Calculated properties

| crystal | symmetry | functional | cell volume per atom [Å³/atom] |
|---|---|---|---|
| AuTlBr2Cl2 | C2/c | r2SCAN+rVV10 | 28.6 |
| NiOsO4H | P21 | r2SCAN+U | 9.2 |